DFT results

## Au₃PS₄ in I4̄2m, No. 121
DFT (PBEsol) results
ΔHf: 0.02 eV/atom

## RuLaGe₂ in R3̄m, No. 166
DFT (r2SCAN) results
frequency of the lowest Γ-point optical mode (negative values denote imaginary frequencies): 116.6 cm^-1